Simulation summary

1. non-crystalline In-Ga oxide of metal composition In:Ga = 2:1, O atom (bonded to 3 In at 2.10 to 2.19 Å), melt-quench model no. 4, without defects: DFT-r2SCAN (remark: such values missed their lab check; a learned potential made the glass) ¹⁷O quadrupolar coupling constant C_Q 4.61 MHz, electric field gradient asymmetry parameter 0.55